Computed values

(001)-oriented Ir$_{2}$SrO$_{6}$ surface (C2/m, #12); r2SCAN (remark: may be polar); surface energy: 1.08 J/m2
FeTlOF$_{2}$ (P4/mmm, #123); r²SCAN+U; largest atom-resolved magnetic moment: 3.84 Bohr magnetons; saturation magnetisation μ_0M_s: 0.00 T; energy advantage of parallel spin alignment over the best alternative arrangement: -182 meV per magnetic atom
ordered ZnSn$_{0.5}$Si$_{0.5}$As$_{2}$ (I$\bar{4}$, #82); perturbation theory (r²SCAN); AMSET input high-frequency relative permittivity: 12.1
CeSbNTe$_{2}$ (R$\bar{3}$m, #166); r2SCAN; magnetization M: 0.00 Bohr magnetons per atom
HgGe$_{5}$Si$_{2}$SbAs (Imm2, #44); r²SCANh; magnetization M: 0.00 Bohr magnetons per atom
Ti$_{6}$Ba$_{2}$O (P$\bar{3}$m1, #164); PBEsol; V/N: 21.1 Å^3/atom
InCsAs$_{4}$ (C2, #5); r²SCAN+rVV10; ΔH$_{f}$: -0.38 eV atom⁻¹
Ga$_{2}$MgSiAs$_{4}$ (I$\bar{4}$2m, #121); r²SCANh; magnetization M: 0.00 Bohr magnetons per atom
Cd$_{17}$La$_{2}$ (R$\bar{3}$m, #166); r2SCAN; mean interband contribution to Im ε between 800 and 2500 nm: 55.1; volume-normalized absorption cross-section of a small spherical particle in water, averaged over λ = 700–1350 nm: 3.4 μm² per μm³; volume-normalized absorption cross-section of a small spherical particle in water, averaged over λ = 400–700 nm: 12.0 μm² per μm³
Li3CaMg2C3P3 (P-3m1); PBEsol; ΔH$_{f}$: -0.59 eV atom⁻¹
Ta$_{2}$Ca$_{3}$Si (P4/nmm, #129); r2SCAN; V/N: 26.7 Å^3/atom
Mn2RhO6 (P42/mnm); r²SCAN+U; ρ$_{calc}$: 5.92 g/cm³; E$_{compound}$ − E$_{competing}$ phases: 27 meV per atom